Calculated properties

HfZrNb2Ge2 (space group I4mm)
functional: PET-MAD-S 1.6 (machine-learned potential)
ΔEf: -0.72 eV atom⁻¹